| Crystal | Symmetry | Functional | Heat of formation [eV atom⁻¹] |
|---|---|---|---|
| CrB-type YGe | Cmcm | RPA@r2SCAN | -0.97 |